First-principles data

body-centered cubic tungsten | rev-vdW-DF2 | K0 316 GPa; vs measured: bulk modulus = 323.2 GPa (bcc)
rutile MnF2 (P42/mnm) | r²SCAN | K0 98 GPa; vs measured: bulk modulus = 88.47 GPa (rutile, 300 K, isothermal, Hill average of single-crystal constants, pulse ultrasonic)
rock-salt SrO (Fm-3m) | LDA | K0 104 GPa; vs measured: bulk modulus = 91 GPa
kagome-staircase nickel orthovanadate | vdW-DF-cx | K0 143 GPa; vs measured: bulk modulus = 139 GPa (orthorhombic kagome staircase, 298 K, third-order Birch-Murnaghan fit, synchrotron X-ray diffraction)
inverse spinel cobalt ferrite (Imma, no. 74) | BLYP | K0 166 GPa; vs measured: CoFe2O4 (Fd-3m): bulk modulus = 185.7 GPa
monoclinic CaSi₂O₅ | vdW-DF3-opt2, Reuss's bound, as under hydrostatic pressure | K0 164 GPa; vs measured: bulk modulus = 178.2 GPa (titanite structure, A2/a, isothermal, high-pressure phase, K' fixed at 4, high-pressure X-ray diffraction)
CsCl-type YMg | revPBE | K0 40 GPa; vs measured: bulk modulus = 42 GPa (Voigt average from measured stiffnesses)
beta-gallium(II) sulfide | revPBE+D3 | K0 41 GPa; vs measured: bulk modulus = 37 GPa